Computed values

Formula, Symmetry, System, Functional, Atomic spin population (Voronoi partitioning) [electrons]
monoclinic HfO2, P21/c, "Lu on Hf's site next to Ti on Hf's site, charge 0, spin 1/2, about C1 symmetry, nucleus: Ti with 7 O at 1.82 to 2.24 Å, part of the defect, 2.08 Å from the atom with the most spin", PBEsol on HSE06 geometries, -0.025